First-principles data

Formula; Space group; Case; Method; Remark; Lowest E_f (antisite pair) [eV]
Bi3AsTe6; Pm; elements: metals; DFT-r2SCAN; -; -0.22
Li2Mg3Si2; R-3m; elements: metals; r²SCAN+rVV10; -; -0.16
AgInS4Zn2; I-4; elements: metals; DFT-r2SCAN; -; 0.28
AuInZr; F-43m; -; DFT-r2SCAN; -; 2.38
As2CaGa2; R-3m; -; DFT-r2SCAN; -; 2.53
wurtz-kesterite copper zinc silicon sulfide; -; -; DFT-r2SCAN; -; 0.25
Li2SiO3; Cmc21; -; DFT-r2SCAN; -; 3.95
Fe3SiW2; P6_3/mmc; -; DFT-r2SCAN; -; 0.69
B4CoMn3; Pm; -; DFT-r2SCAN; -; -0.15
Al5Rh3; Cmmm; -; DFT-r2SCAN; -; 0.91
As3Ca2Mg2; C2/m; elements: metals; DFT-r2SCAN; -; 1.57
CaSn4Te5; I4/mmm; -; r²SCAN+rVV10; -; 0.30
CuRh4Sc3; R-3m; -; DFT-r2SCAN; -; 0.08
Cu4NdSi2; Cmmm; -; DFT-r2SCAN; -; 0.68
L12 yttrium trialuminide; -; -; DFT-r2SCAN; -; 3.49
LiO8Pa3; Pm-3m; -; DFT-HSE06; -; 1.09
Co5Fe2Ni5; C2/m; -; DFT-r2SCAN; -; -0.04
GeMo; P2_13; -; DFT-r2SCAN; -; 2.10
Cu2Ga2SSe3; C2; -; DFT-HSE06; -; 1.15
Cu3Ho3Sb4; I-43d; -; DFT-r2SCAN; another defect is cheaper; 5.00
As3PSi2Zn2; C2; -; r²SCAN+rVV10; -; 1.17
Na2CoGeO4; Pc; -; r²SCAN+U; -; 0.92
Al2CoMn; I4/mmm; -; DFT-r2SCAN; -; 0.01
Ag2CdSiSeS3; Cm; -; DFT-HSE06; -; 0.23